[r2SCAN+SOC] Mn(OH)Br (C2/m): orbital moments (spins along [−0.79 1 0.37], Mn) = 0.006 μB, orbital moments (spins along [0.34 1 0.85], Mn) = 0.005 μB
[r2SCAN] La8C3N (P6_3mc): field gradient Vzz (C) = -0.32 ×10²¹ V/m², field gradient's asymmetry (C) = 0.28, field gradient Vzz (N) = 0.39 ×10²¹ V/m², field gradient's asymmetry (N) = 0.00, quadrupole coupling size (N) = 0.194 MHz, highest NQR line (N) = 0.146 MHz
[r2SCAN] Sr4Au3Zn (Pmm2): lowest plasmon = 7.67 eV
[r2SCAN] MoPt6Au (P4/mmm): field gradient Vzz (Au) = 7.29 ×10²¹ V/m², field gradient's asymmetry (Au) = 0.00, quadrupole coupling size (Au) = 96.4 MHz, highest NQR line (Au) = 48.2 MHz
[r2SCAN+rVV10] Rb4U3S10 (Cmmm): cohesive energy = 4.63 eV/atom, density = 4.60 g/cm³
[r2SCAN+SOC] Ca2YNi9 (R-3m): magnetic anisotropy constant = 0.061 MJ/m³, magnetic anisotropy energy = 0.0072 meV per magnetic atom
[r2SCAN] pseudo-hollandite RbCr5Se8: spin wave stiffness = 64 meV Å², exchange stiffness = 1.2 pJ/m
[r2SCAN+rVV10 with HSE06 band edges] F-43m AlSb(110) deposited on R-3 Ba2BiSbO6(10-14) (remark: this method missed its lab check): conduction offset (film less substrate) = 0.45 eV
[r2SCAN+SOC] Co7B3 (P6_3mc): magnetic anisotropy constant = 0.18 MJ/m³, magnetic anisotropy energy = 0.015 meV per magnetic atom, magnetic anisotropy field = 0.37 T, magnetic hardness parameter = 0.39, bound on the energy product = 255 kJ/m³
[r2SCAN] Y2PtCu3Al4 (P-4m2): field gradient Vzz (Pt) = -13.3 ×10²¹ V/m², field gradient's asymmetry (Pt) = 0.00
[r2SCAN with HSE06 band edges] Ba2GaNbO6 (Fm-3m), O vacancy: transition level below conduction band (0/-1) = 0.52 eV
[r2SCAN] Sc5AuGa2 (I4/mcm): field gradient Vzz (Au) = -4.30 ×10²¹ V/m², field gradient's asymmetry (Au) = 0.00, quadrupole coupling size (Au) = 56.9 MHz, highest NQR line (Au) = 28.5 MHz
[GW (G0W0 from HSE06)] AgCuHgGeS4 (I-4): theoretical least direct gap = 1.32 eV, theoretical band gap with spin-orbit coupling = 1.29 eV, theoretical least direct gap with spin-orbit coupling = 1.29 eV
[r2SCAN+SOC] MnPdAu (Cm): orbital moments (spins along [301], Mn) = 0.014 μB, orbital moments (spins along b, Mn) = 0.012 μB
[r2SCAN] YbIrF7 (P2_1), 193Ir Mössbauer parameters: quadrupole splitting (Ir) = -5.84 mm/s, field gradient Vzz (Ir) = -37.8 ×10²¹ V/m², field gradient's asymmetry (Ir) = 0.08
[r2SCAN+rVV10] Zn3Te2Se (Cc): rms displacement along one axis at 298 K (Zn) = 0.118 Å, rms displacement along one axis at 298 K (Te) = 0.101 Å, rms displacement along one axis at 298 K (Se) = 0.100 Å
[r2SCAN+SOC] TiCrSi (Pnma): orbital moments (spins along a, Cr) = -0.010 μB, orbital moments (spins along c, Cr) = -0.012 μB
[r2SCAN] SrCaPd2Ga2 (P-3m1): daylight through a 10 nm film = 46 %
[r2SCAN+rVV10] CsNdHgSe3 (Cmcm): quadrupole coupling size (Hg) = 177 MHz, highest NQR line (Hg) = 89.4 MHz
[r2SCAN+SOC] Hf3Fe2Rh (P4/mmm): orbital moments (spins along a, Fe) = 0.023 μB
[r2SCAN+SOC] Cr2S3 (R-3c): orbital moments (spins along c, Cr) = -0.015 μB, orbital moments (spins along a, Cr) = -0.015 μB
[r2SCAN with HSE06 band edges] InGa7O12 (P-1), interstitial Ga, in the growth that favours it most (remark: further charges may be stable): formation energy with Fermi level in mid gap = 0.06 eV
[r2SCAN] Rh2IrZn8 (Immm), 193Ir Mössbauer spectrum: quadrupole splitting (Ir) = 1.80 mm/s, field gradient Vzz (Ir) = 11.6 ×10²¹ V/m², field gradient's asymmetry (Ir) = 0.21
[r2SCAN] MgHfIr2 (P4/mmm): quadrupole coupling size (Hf) = 440 MHz, highest NQR line (Hf) = 94.3 MHz, field gradient Vzz (Ir) = 13.2 ×10²¹ V/m², field gradient's asymmetry (Ir) = 0.41, quadrupole coupling size (Ir) = 261 MHz, highest NQR line (Ir) = 134 MHz